Calculated properties

amorphous In-Ga-O with In:Ga = 1:2, metal with a share of the trapped electrons at an O vacancy (charge 0) by LAK on r2SCAN geometries (remark: such values missed their lab check, which had only other elements; a learned potential made the glass; some sites may ionize in a larger cell; some sites include a lasting rearrangement of the glass) → size of the quadrupole coupling C_Q of ¹¹⁵In (mean over 25 sites where that is In) 304 MHz, size of the quadrupole coupling C_Q of ¹¹⁵In (lowest of 25 sites where that is In) 113 MHz, size of the quadrupole coupling C_Q of ¹¹⁵In (highest of 25 sites where that is In) 493 MHz, scatter (1σ) of the size of the quadrupole coupling C_Q of ¹¹⁵In (over 25 sites where that is In) 98 MHz, size of the quadrupole coupling C_Q of ¹¹⁵In (mean over the 5 sites where it's bonded to 3 O) 368 MHz, size of the quadrupole coupling C_Q of ¹¹⁵In (mean over the 14 sites where it's bonded to 4 O) 277 MHz
ferroelectric lithium tantalate, Rh dopant on a Ta site by DD-RSH-CAM (remark: less sure for a partly filled d or f shell) → transition level above valence band (+1/-1) 2.47 eV, transition level below conduction band (+1/-1) 4.07 eV, transition level above valence band (-1/-2) 2.85 eV, transition level below conduction band (-1/-2) 3.69 eV, transition level above valence band (-2/-3) 5.30 eV, transition level below conduction band (-2/-3) 1.24 eV
the reactant complex of the gas-phase abstraction Ta(CH3)3Cl2 + F → Ta(CH2)(CH3)2Cl2 + HF, doublet by ωB97X-D3(BJ) → entropy at 298 K and 1 bar relative to the separated reactants -112.1 J/(mol K), Ta-F distance (additional bond between the two reactants) 1.88 Å, Ta-F Mayer bond order (additional bond between the two reactants) 1.04, total Hirshfeld charge on the first reactant's atoms 0.22 e, net spin population on the first reactant's atoms 0.99
aluminum antimonide (F-43m), W dopant on an Al site, net charge: +1, unpaired electrons: 2, free-carrier scattering omitted by PBEsol (partly with r2SCAN force constants) + T-matrix and Boltzmann transport (remark: the same calculation in r2SCAN missed its lab check on dopants that give free carriers; the defect's scattering is probably a little low; leaves out scattering by the defect's spin or reorientation) → lattice thermal conductivity at 300 K (1e17 defects/cm³) 40.6 W/(m K), lattice thermal conductivity at 300 K (1e18 defects/cm³) 39.5 W/(m K), lattice thermal conductivity at 300 K (1e19 defects/cm³) 32.6 W/(m K), lattice thermal conductivity at 300 K (1e20 defects/cm³) 17.3 W/(m K), lattice thermal conductivity at 300 K (1e21 defects/cm³) 6.22 W/(m K)
surface reaction Ta(CH3)3Cl2* → Ta(CH2)(CH3)2Cl2* + H* over Si-terminated TaSi2(10-12) with a preadsorbed H density of 13.8 per nm², slab area 1.53 × 10⁻¹⁴ cm² per cell by harmonic transition-state theory on RPBE//rev-vdW-DF2 (remark: the surface itself rearranges; may be too fast, as any rise to the separated fragments isn't counted; the reactant is unbound in this method, so this means little) → log10 of the forward rate constant in s⁻¹ (200 °C) -11.2, log10 of the forward rate constant in s⁻¹ (300 °C) -7.2, log10 of the forward rate constant in s⁻¹ (400 °C) -4.4
dititanium nitride (P42/mnm), interstitial B diffusion by DFT-r2SCAN (remark: not checked against measurements) → migration barrier for diffusion in three dimensions (without zero-point energy) 2.70 eV, migration barrier for diffusion in three dimensions (with zero-point energy) 2.69 eV
Aurivillius-phase SrBi2Ta2O9 (Cmc21), Sc on Ta's site by DFT-HSE06 (remark: less sure for a partly filled d or f shell; the host's gap is unsure) → transition level below conduction band (+2/+1) 2.93 eV, transition level below conduction band (+1/-2) 2.76 eV
vitreous ZrSiO4, reaction Si-O + H2 → Si-H + H-O of one molecule with one Si-O bond, at one 1.67 Å bond picked for a low product, with the attacked Si bonded to 4 O, and the leaving O to 1 Si and 2 Zr at angles of 98° and 105° to the bond, with the molecule beside it, before it reacts by r2SCAN+rVV10 (remark: a learned potential made the glass) → distance from the attacked Si to the leaving O 1.67 Å, distance from the attacked Si to the molecule's attacking H 2.90 Å, distance from the molecule's attacking H to the transferred H 0.75 Å, distance from the leaving O to the transferred H 2.94 Å
SrF2 surface with (111) orientation, reaction Sr(OiPr)2* → Sr vacancy + Sr(OiPr)2(g) at a top Sr atom (originally bonded to 7 F), periodic surface cell, 1.29 nm² in area by HSE06-D3(BJ)//r2SCAN+rVV10 (remark: not checked against measurements) → desorption energy of the etch product 6.85 eV
aqueous reaction of OH⁻ and N(CH3)4⁺ with Si(NH2)(OH)2-N(SiH3)2 (a model cluster for Si3N4) that breaks the Si–N bond, associative mechanism, 3 additional explicit waters, preformed etchant complex at 1 mol/L by PBE0-D3(BJ)/SMD//B3LYP-D4 (remark: this method missed its lab check) → Gibbs energy of the reactant complex relative to the separated reactants (25 °C) -20.7 kJ/mol, Gibbs energy of the first transition state relative to the separated reactants (Si-O forms, 25 °C) 44.8 kJ/mol, Gibbs energy of the first intermediate relative to the separated reactants (adduct, 25 °C) 17.4 kJ/mol, Gibbs energy of the second transition state relative to the separated reactants (H transfer, 25 °C) 32.2 kJ/mol, Gibbs energy of the second intermediate relative to the separated reactants (adduct, 25 °C) 4.1 kJ/mol, Gibbs energy of the third intermediate relative to the separated reactants (adduct, 25 °C) -6.0 kJ/mol
amorphous In-Ga-Zn oxide (In:Ga:Zn = 1:4:1), Ga atom (bonded to 4 O; 3.25 Å from the defect) at interstitial H (charge +1; as a hydroxyl; nearest metals Ga at 2.4 Å, Zn at 2.5 Å, Ga at 3.1 Å, Ga at 3.2 Å and Ga at 3.3 Å) by DFT-r2SCAN (remark: not checked against measurements; a learned potential made the glass; includes a lasting rearrangement of the glass; without the cell's charged background, about 0.2 eV higher per unit of positive charge; with the core hole its sign may differ) → initial-state Ga 1s binding-energy shift (relative to its element's mean in the defect-free film) 0.20 eV, initial-state Ga 1s binding-energy shift (relative to the same atom without the defect) 0.15 eV
V_Ga near the interface of pseudomorphic In0.5Ga0.5As on InP(001), 8.1 Å inside the In0.5Ga0.5As layer from interface no. 1, 4-fold As coordination by HISS (remark: one site in one model; one charge is only metastable; the defect moves or rebonds away from this site; not converged with the cell's size; the same calculation in HSE06 missed its lab check) → transition level above valence band of In0.5Ga0.5As (+3/+1) -0.02 eV, transition level above valence band of In0.5Ga0.5As (+2/+1) -0.41 eV, transition level above valence band of In0.5Ga0.5As (+1/0) 1.15 eV
short-circuited CoSi2/o-Hf0.5Zr0.5O2/CoSi2 heterostructure (polar Pca2_1 phase, Si-terminated electrodes, all layers (001)-oriented), 8 cation planes thick, ordered alloy, fluorite-type CoSi2 strained to fit the film, abrupt single-domain model, polarization counted from cubic fluorite, with 1 O added for each outermost cation at its top interface, at the bottom electrode by LDA on r2SCAN+rVV10 geometries (remark: the same calculation in r2SCAN+rVV10 missed its lab check; the electrode is strained by up to 5.1%; an electrode reconstructed; includes any change in the interface's bonding) → change in the electron barrier on polarization switching (pointing away from the electrode minus toward it) -0.04 eV
gaseous NbPhCl4⁺, doublet, cation of: tetrachloro(phenyl)niobium by ωB97X-D3(BJ) → zero-point energy 2.604 eV
interstitial H in amorphous In-Ga-Zn-O with an In:Ga:Zn atomic ratio of 2:3:1, independent structural model 6 with 174 atoms by HISS + transition-state theory with r2SCAN prefactors (remark: a learned potential made the glass; the activation energy is too high, to judge by measurements) → log10 of the diffusivity's Arrhenius prefactor in cm²/s (charge +1, 100 to 400 °C) -1.9
bare monoclinic HfO2(-111), one impact of a neutral 25 eV Br atom, incident along the normal, aimed at a point 0.1 Å from the highest Hf atom, on a line that passes 1.69 Å from O at the top and 0.10 Å from Hf 0.9 Å below the top, slab at 0 K, depths below the host's highest atom, negative above it by r2SCAN molecular dynamics (remark: the total energy wasn't well conserved; one trajectory, not a mean) → gain in potential energy (at 53.3 fs) 3.56 eV, gain in potential energy (at 72.8 fs) 6.04 eV, gain in potential energy (at 92.2 fs) 10.68 eV, gain in potential energy (at 113.1 fs) 14.16 eV, gain in potential energy (at 134.4 fs) 14.25 eV, gain in potential energy (at 174.4 fs) 14.86 eV
Al(CH3)3* to Al(CH3)2* + CH3* conversion on an acac-precovered Rh(211) surface (1.7 acac per nm²), 1.78 nm² cell, acac: acetylacetonate by optB88-vdW//rev-vdW-DF2 (remark: the same calculation in rev-vdW-DF2 missed its lab check on clean surfaces' barriers; any barrier to entering the layer is left out; only an estimate, as no saddle converged) → energy of the transition state relative to the gas-phase reactant -2.21 eV
dissociation of adsorbed MoO into adsorbed Mo and O on Si-terminated Mo3Si(110) precovered with 14.8 Si per nm², slab area 1.35 × 10⁻¹⁴ cm² per cell by harmonic transition-state theory on RPBE//rev-vdW-DF2 (remark: the surface itself rearranges; an adsorbed state may be short-lived; the layer has a lower arrangement that the search missed; the barrier may be too high, as the path starts above the reactants' lowest state; the saddle has no imaginary mode on a rigid slab; a lower path, on which other bonds change too, may exist) → log10 of the forward rate constant in s⁻¹ (200 °C) 5.2, log10 of the forward rate constant in s⁻¹ (300 °C) 6.5, log10 of the forward rate constant in s⁻¹ (400 °C) 7.4
adsorbate-free W(110), surface W atom (bonded to H and 10 W, and to 2 C of the adsorbate; 0.1 Å above the adsorbate-free surface's top heavy atom) beside reacted SiH2(NEt2)2 (split into C8H21N2Si (on W) and H (on W)), surface coverage 0.67 nm⁻² by RPBE ΔSCF on r2SCAN+rVV10 geometries (remark: its lab check passed, but had no case like this; other products may be lower) → core-level W 4f7/2 binding energy (from the Fermi level, calibrated to one measured line) 31.44 eV, core-level W 4f7/2 binding-energy shift (relative to the substrate's own line) 0.05 eV
hafnon (hafnium silicate), P-P pair (P_Si–P_Si), charge -1, spin 1/2, about C1 symmetry, nucleus: Hf with 8 O at 2.11 to 2.34 Å, 3.78 Å from the atom with the most spin by DD-PBE0 on HSE06 geometries (remark: this charge is never the stable one; the isotropic part lacks core polarization) → isotropic ¹⁷⁷Hf hyperfine coupling a 13.6 MHz, axial ¹⁷⁷Hf hyperfine coupling b (A∥ = a + 2b) 1.11 MHz
LaF3 surface with (0001) orientation, ligand transfer F* + GeCl4 → Cl* + GeFCl3, which hands Cl to a top La atom (originally bonded to 9 F), periodic surface cell, 1.33 nm² in area by ωB97M-V//r2SCAN+rVV10 (remark: r2SCAN+rVV10 missed its lab check on barriers; other bonds change too; the saddle may be that of another motion) → activation barrier (from the adsorbed state) 0.68 eV, transition-state energy (relative to the separated reactants) -0.04 eV, reverse barrier (from an intermediate) 1.03 eV, overall barrier (largest rise from any state to a later one, desorption included) 0.95 eV
a-In–Ga–Zn–O with cation ratio In:Ga:Zn = 2:1:1, O atom (bonded to 1 In and 2 Ga; 2.65 Å from the defect) at interstitial H (charge -1; as a hydroxyl; nearest metals Zn at 2.6 Å, Ga at 2.7 Å, In at 2.7 Å, In at 2.7 Å and Zn at 3.1 Å) by LAK on r2SCAN geometries (remark: such values missed their lab check; a learned potential made the glass; it may ionize in a larger cell; metals trap two of the electrons, and in HSE06 such forms are almost never as stable as charge +1) → quadrupole coupling C_Q of ¹⁷O 5.49 MHz
H3O⁺-assisted hydrolysis of Si(CH3)2(OH)–OH (a cluster mimicking low-k organosilica) at the Si–O bond in water, 3 extra explicit H2O, [etchant] = 1 M, associative pathway by DLPNO-CCSD(T)/CBS//B3LYP-D4 plus ωB97M-V/SMD solvation (remark: this method missed its lab check; in ωB97M-V/SMD it lies below a neighboring minimum, so is no barrier from that side; probably too high, as the hydronium must stay beside the bond) → Gibbs energy of the first transition state relative to the separated reactants (Si-O forms and H transfer, 25 °C) 77.9 kJ/mol, Gibbs energy of the second transition state relative to the separated reactants (Si-O breaks and H transfer, 25 °C) 76.8 kJ/mol
vitreous GeSe2, reaction Ge-Se + HF → Ge-F + H-Se of one molecule with one Ge-Se bond, attack at the Ge of one GeSe4 unit, 2.41 Å bond taken as typical, leaving Se shared by 2 Ge with a bridging angle of 103° by rev-vdW-DF2 on r2SCAN+rVV10 geometries (remark: barely checked against measurements; a learned potential made the glass; probably about 0.2 eV too low, to judge by coupled cluster on molecules; a higher saddle may lie on the way) → activation barrier (from the molecule's lowest state beside the bond) 1.20 eV
amorphous TiO2, one triplet O2 molecule, at one cell's lowest site, centred 2.49 Å from the nearest atom of the undisturbed glass, closest contact O to O 2.69 Å, at rest by r2SCAN+rVV10 (remark: a learned potential made the glass; the search can miss sites where the gas takes an electron or reacts) → harmonic wavenumber of the guest with the glass held still (highest mode) 1610 cm-1, harmonic wavenumber of the guest with the glass held still (2nd highest mode) 190 cm-1, harmonic wavenumber of the guest with the glass held still (3rd highest mode) 180 cm-1, harmonic wavenumber of the guest with the glass held still (4th highest mode) 170 cm-1, harmonic wavenumber of the guest with the glass held still (5th highest mode) 160 cm-1, harmonic wavenumber of the guest with the glass held still (6th highest mode) 70 cm-1
amorphous In-Ga-O with In:Ga = 2:1, O atom (bonded to 1 In and 2 Ga; 3.82 Å from the defect) at an O vacancy (charge 0; the missing O was bonded to 1 In and 2 Ga; nearest metals Ga at 1.5 Å, In at 2.1 Å, Ga at 2.1 Å, In at 3.0 Å and In at 3.5 Å) by DFT-r2SCAN (remark: not checked against measurements; a learned potential made the glass; with the core hole its sign may differ) → initial-state O 1s binding-energy shift (relative to its element's mean in the defect-free film) 0.66 eV, initial-state O 1s binding-energy shift (relative to the same atom without the defect) 0.00 eV
bare InP(110), surface P atom (bonded to 3 In, and to Si of the adsorbate; 0.4 Å below the adsorbate-free surface's top heavy atom) beside reacted SiHCl3 (split into Cl2HSi (on P) and Cl (on In)), coverage 0.68 per nm² by r2SCAN ΔSCF on r2SCAN+rVV10 geometries (remark: its lab check passed, but had no case like this; other products may be lower) → core-level P 2p3/2 binding energy (from the vacuum level of the adsorbate-free surface, calibrated to one measured line) 134.03 eV, core-level P 2p3/2 binding-energy shift (relative to the substrate's own line) 0.71 eV, initial-state part of the P 2p3/2 shift (relative to the substrate's own line) 0.34 eV, final-state (screening) part of the P 2p3/2 shift (relative to the substrate's own line) 0.37 eV
H2* → 2 H* on hfac-precovered Ir(211) (2.2 hfac nm⁻²), 1.82 nm² cell, hfac: hexafluoroacetylacetonate by harmonic transition-state theory on optB88-vdW//rev-vdW-DF2 (remark: the same calculation in rev-vdW-DF2 missed its lab check on clean surfaces' barriers; the saddle is mainly another motion than the bond's breaking) → log10 of the backward rate constant in s⁻¹ (300 °C, per site at unit coverages) 7.1
the gas-phase oxidative addition Pt(CH3)2(cod) + Cl2 → Pt(CH3)2(cod)Cl2, cod: 1,5-cyclooctadiene by ωB97X-D3(BJ) (remark: a species has a lower, rearranged form; a species has a lower isomer) → reaction entropy at 298 K and 1 bar -162.0 J/(mol K), zero-point contribution to the reaction enthalpy 14.0 kJ/mol
w-Zn0.67Mg0.33O with 8.33% Sc and 4.17% compensating vacancies on the cation sublattice, zero pressure, one Zn26Mg16Sc4O48 SQS by DFT-HSE06 (remark: not checked against measurements) → lattice constant a 3.305 Å, lattice constant c 5.046 Å
MFM capacitor at V = 0 (film: Pca21 HfO2 (001), both electrodes: TiN (111) with Ti termination), 8 cation planes thick, rock-salt TiN strained to fit the film, abrupt single-domain model, polarization counted from cubic fluorite, with 1/2 F added for each outermost cation at its top interface, at the bottom electrode by LDA on r2SCAN+rVV10 geometries (remark: the same calculation in r2SCAN+rVV10 missed its lab check; includes any change in the interface's bonding) → change in the electron barrier on polarization switching (pointing away from the electrode minus toward it) -0.21 eV
hafnium diboride (P6/mmm), interstitial Mn diffusion by PBEsol on r2SCAN geometries (remark: not checked against measurements; may not be converged with the cell's size) → solution energy at the highest saddle (against bulk Mn) 10.00 eV